Computed values

Within r²SCAN, nitrogen incorporated in place of oxygen in the amorphous InGaZnO$_{4}$ network (O site with bonds of 1.90 Å to Ga, 2.13 Å to Zn, and 2.18 and 2.25 Å to In before substitution) (remark: a learned potential made the glass; not checked against measurements, and a related check on crystals missed; a single hole may be bound too weakly; one site in one model) is found to have a (1+/0) thermodynamic transition level below the conduction band edge of 0.83 eV, a (0/1−) thermodynamic transition level below the conduction band edge of 0.66 eV, a (1+/0) thermodynamic transition level above the valence band edge of 0.61 eV and a (0/1−) thermodynamic transition level above the valence band edge of 0.77 eV.